Simulation summary

## Al₄ZnY [F-43m, cubic]
HSE06 results
calculated band gap: 0.0 eV

## Si6H12N3OP [R3m]
r2SCAN+D3(BJ) results
calculated band gap: 2.9 eV